At the r2SCAN+rVV10 level, HfAsTe (011) (space group Immm, orthorhombic) shows a surface formation energy of 0.57 J/m2. At the r2SCAN level, Ti3InN (space group Pm-3m) shows a G-modulus of 68 GPa and an elastic modulus (E) of 179 GPa. According to r2SCAN, the (20-23) surface of ScTe (space group P63/mmc) (remark: perhaps lowered by a distortion) has a surface formation energy of 0.69 J/m2. At the r2SCAN level, ScMg2Al (space group Pmmm) shows a ΔH_f of -0.20 eV/atom. According to r2SCAN, K3I2Br (space group P-3m1) has a B_0 of 13 GPa. At the r2SCAN level, Li2NiGe2 (103) (space group I4_1/amd, tetragonal) (no spin) shows a work function Φ of 3.30 eV. Measurements on LiGaO2 (Pna21) find a band gap of 5.6 eV (orthorhombic). According to G0W0 with spin-orbit coupling, β-lithium gallate has a calculated band-gap energy of 6.15 eV. At the r2SCAN level, ordered LiTe0.5S1.5 (space group P2_1/c, monoclinic) shows a crystal density of 3.19 g cm⁻³, a decomposition energy ΔE_d (compound minus competing phases) of -42 meV/atom and a cohesive energy of 3.18 eV/atom. At the HSE06 level, MnBO3 (space group C2/c, monoclinic) shows a magnetization M of 0.00 Bohr magnetons per atom. According to PBEsol, YRhGa (space group Pnma, orthorhombic) has a crystal density of 7.88 g cm⁻³, a decomposition energy ΔE_d (compound minus competing phases) of -48 meV/atom and a DOS at E_F of 0.60 per eV per atom. According to HSE06, AgPtO2 (space group P2/m, monoclinic) has a calculated minimum vertical gap between the valence and conduction bands of 1.93 eV. At the HSE06 level, ZrTeSe (space group P3m1) shows a calculated band-gap energy of 0.17 eV. According to r2SCAN, Dy2AlS (space group Cmcm, orthorhombic) has a crystal density of 7.00 g cm⁻³, a decomposition energy ΔE_d (compound minus competing phases) of 8 meV/atom and a DOS at E_F of 0.43 per eV per atom. According to r2SCAN+DMFT at 600 K with a fixed double counting, paramagnetic, L10 FePd (space group P4/mmm) has a paramagnetic DMFT band gap of 0.0 eV, a largest instantaneous local magnetic moment along one axis from DMFT of 2.88 μB and a largest dynamically screened local magnetic moment along a single axis in the paramagnetic phase (DMFT) of 2.71 μB. At the the RPA on formation and cohesion (on r2SCAN's orbitals) level, SeOF2 (seleninyl fluoride) (space group Pca2_1, orthorhombic) shows a cohesive energy in the random-phase approximation of 2.96 eV/atom and a formation energy E_f at the RPA level of -1.39 eV/atom. At the DFT (HSE06) level, Ba3Cr2O8 (barium chromate(V)) (space group C2, monoclinic) shows an E_g (HSE06 starting point for G₀W₀) of 2.33 eV. According to r2SCAN, FeCo3Al2 (space group P-3m1) has a crystal density of 7.01 g cm⁻³, a decomposition energy ΔE_d (compound minus competing phases) of 26 meV/atom, a cohesive energy of 4.75 eV/atom and a DOS at E_F of 0.34 per eV per atom. According to r2SCAN, Fe2Be (space group I4/mcm, tetragonal) has an atomic volume of 10.2 Å^3/atom. At the r2SCAN level, HfNb6Mo2 (223) (space group C2/m, monoclinic) shows a surface formation energy of 2.60 J/m2. At the PBEsol+DMFT at 600 K with a fixed double counting, paramagnetic level, Fe5GaGe2 (space group I4/mmm, tetragonal) shows a paramagnetic DMFT band gap of 0.0 eV, a largest instantaneous local magnetic moment along one axis from DMFT of 2.36 μB and a DMFT persistent local moment of 1.87 μB. At the r2SCAN+rVV10 level, niobium trisulfide-I (space group P-1, triclinic) shows a ΔH_f of -0.95 eV/atom. According to r2SCAN+U, Cu2CoO4 (space group Fd-3m) has a crystal density of 5.91 g cm⁻³, a decomposition energy ΔE_d (compound minus competing phases) of 19 meV/atom and a DOS at E_F of 0.06 per eV per atom. At the r2SCAN level, the (210) surface of Sc2Ti2O7 (space group Fd-3m) (remark: perhaps lowered by a distortion) shows a surface formation energy of 1.18 J/m2. According to derived from G0W0@HSE06, ordered MgSn0.5Si0.5P2 (space group I-4, tetragonal) has a G₀W₀ quasiparticle gap opening relative to HSE06 of 0.43 eV.